First-principles data

r²SCAN gives Zn substituting for Ni at the (110) twin boundary in MnP-type NiSi (substituting for Ni 2.9 Å from the boundary plane, one solute atom per 0.68 nm²) (remark: not checked against measurements) an impurity segregation energy with respect to a substitutional lattice site in bulk NiSi (negative if bound) of -0.15 eV.